First-principles data

## InGaZnO$_{4}$ in a low-density amorphous state at 5.24 g/cm³, In atom (bonded to 5 O at 2.05 to 2.29 Å), melt-quench model no. 2, without defects
HSE06 on r2SCAN geometries results
remark: such values missed their lab check, which had only other elements; a learned potential made the glass
quadrupole coupling C_Q of ¹¹⁵In: -201 MHz